- SnMnSe4 (space group P2/m): DFT-HSE06 (remark: doubtful: it includes the strain energy of another functional's geometry) formation energy -0.41 eV per atom
- MnGeCl4 (space group C2/m), 2D form, 2 ML: MS0 electron affinity (EA) 3.49 eV
- Sn2CuPdLa(010) surface (space group P21/m), 6.7 Å thick: PET-OMat-S (machine-learned potential) surface energy 0.90 J/m2
- BiPdTi6 (space group Pm-3), neutral Ti monovacancy (V_Ti), 32-atom supercell, referenced to the pure elements: r2SCAN+SOC (remark: doubtful: it includes the strain energy of another functional's geometry) E_f 2.19 eV
- ZnAgRbS2 (space group Cmme): DFT-PBEsol mean atomic volume 24.4 Å^3/atom
- Y5Ge3C (space group P63/mcm): DFT-r2SCAN DOS within ~0.4 eV of E_F 0.480 states/eV per atom
- CrTl2AgCl6 (space group C2/m), neutral Cr self-interstitial (Cr_i), 30-atom supercell, referenced to the pure elements: DFT-r2SCAN E_f 0.71 eV
- TlCdZrF7 (space group Cmcm), neutral Tl vacancy, 40-atom cell: DD-RSH-CAM computed maximum bandgap in the neighbourhood of the Fermi energy 4.860 eV, computed E_gap (HOMO-LUMO) 3.495 eV, net magnetic moment of the simulation cell (spin only) 1 Bohr magnetons, largest single-site spin moment (m_max) 0.523 Bohr magnetons
- B7P4AsSb2 (space group Cm): DFT-r2SCAN length of lattice vector a 14.77 Å, b 3.369 Å, c-axis lattice parameter 8.272 Å
- PdFeLa2O6 (space group R-3): PET-OMat-S (machine-learned potential) (remark: not the ground state) C11 194.0 GPa, C12 193.2 GPa, C13 98.46 GPa, C33 212.6 GPa, C44 51.90 GPa
- molybdenum diphosphide (MoP2) (space group Cmc21), Br-for-P substitution (Br_P) (4-fold site), site fraction 1/24: DFT-PBEsol substitution energy 2.29 eV
- Nb2TaSi2(100) surface (space group P4/mbm), 13.4 Å thick: r2SCAN+SOC DOS within ~0.2 eV of E_F 0.510 states/eV per atom